Computed values

Crystal  Symmetry  Method  Optical reflectivity R at 450 nm [%]  Optical reflectivity R at 550 nm [%]  Optical reflectivity R at 633 nm [%]  Optical reflectivity R at 650 nm [%]
Pt2B  P21/c  r2SCAN meta-GGA  47  56  60  60
Sr3LaCu2O8  Amm2  r2SCAN meta-GGA  24  29  33  35
Ca2Pd6Zn9  P6/mmm  r2SCAN meta-GGA  53  63  68  69
ScIr2Al  P4/mmm  r2SCAN meta-GGA  46  57  54  54
La3Sn2Ge2  Immm  r2SCAN meta-GGA  46  44  43  45
Ag4Au5In  P4/mmm  r2SCAN meta-GGA  62  84  88  89
LaY2SnC  P4/mmm  r2SCAN meta-GGA  39  42  40  40
Ag5Al3  Fmm2  r2SCAN meta-GGA  72  75  77  77
Y2Zn7Ga  P-4m2  r2SCAN meta-GGA  48  49  49  53
InSn2Bi  I-42d  r2SCAN+rVV10  46  45  44  43
Th4Si3S  I4/mmm  r2SCAN meta-GGA  43  42  44  44
Li2Ba2Cd  Immm  r2SCAN meta-GGA  51  57  60  60